{"compound": "palmierite-type strontium orthovanadate", "system": "(10-11) facet", "method": "DFT (r2SCAN)", "surface energy [J/m^2]": 0.74}
{"compound": "Fe₈Ga₂Ge", "space_group": "No. 12", "system": "(112) facet", "method": "DFT (r2SCAN)", "surface energy [J/m^2]": 1.83}
{"compound": "BaNi₂F₆", "space_group": "No. 62", "system": "(100) facet", "method": "r²SCAN+U", "surface energy [J/m^2]": 0.70}
{"compound": "In₃Se", "space_group": "No. 166", "system": "(0001) facet", "method": "r²SCAN+rVV10", "surface energy [J/m^2]": 0.50}